Computed values

Calculations on LiIn2Te3I (Cm, no. 8) with PBEsol yield a m_h* (harmonic average over directions) of 0.371 m_0.
With PBEsol, we obtain for TiW2Mo4Al (R3m, no. 160) (R3m order with 50% unlike pairs) an atomic volume of 15.3 Å³ per atom.
With WC, we obtain for Ge4S2SeTe (P4/mmm, no. 123) (remark: doubtful: it includes the strain energy of another functional's geometry) a formation energy from the elements of -0.21 eV atom⁻¹.
Calculations on Ca2RuCu3O6 (C2/m) with r²SCAN yield a mass density of 4.644 g/cm3, a mean distance to the closest neighbouring atom of 1.912 Å, a lattice parameter along the a axis of 5.777 Å, a unit-cell edge length b of 10.10 Å, a cell length c of 6.078 Å and a conventional-cell β of 109.4 degrees.
With PBEsol, we obtain for NbAgGe2 (P4/nmm, no. 129) a bulk modulus K of 144 GPa.
As measured, PtSe2 (1T, P-3m1) has a band gap of 0.62 eV (film, bilayer, scanning tunneling spectroscopy). With rev-vdW-DF2, we obtain for 1T-PtSe2 (P-3m1, no. 164) (+0.5% uniaxial strain along [11-20]) a theoretical bandgap of 0.00 eV.
With PBEsol, we obtain for Rb2KAu3Bi2 (R-3m) (+3% shear strain between [0001] and [11-20]) a theoretical bandgap of 0.84 eV.
Calculations on BiSbSe3 (P2_1/m, no. 11) with HSE06 yield a theoretical bandgap of 0.91 eV.